When the band of the bend of GeH bonded to two Ge and two Si (2 modes per cell) at the reacting site after the step GeH3* → GeH* + H2(g) (at two bonded surface atoms (Ge-GeH3 and Ge-H)) on otherwise hydrogen-terminated Si(110) surface (1.3 nm² surface cell) is calculated with r2SCAN+rVV10 (remark: the product may have lower forms), the harmonic wavenumber (intensity-weighted mean) is 572 cm-1 and the harmonic wavenumber with D in place of H is 411 cm-1. When the band of the antisymmetric C-H stretch of CH3 bonded to N (the lower in wavenumber of 2 such; one mode per cell) at the reacting site after the step O-H* + SiMe3(NMe2) → O-SiMe2(NMe2)* + CH4 on amorphous SiO2 with a surface OH density of 4.1 nm⁻² (1.5 nm² surface cell) is calculated with rev-vdW-DF2 (remark: such values missed their lab check in r2SCAN+rVV10; one small patch, and a learned potential made the glass; the product may have lower forms), the harmonic wavenumber is 2971 cm-1.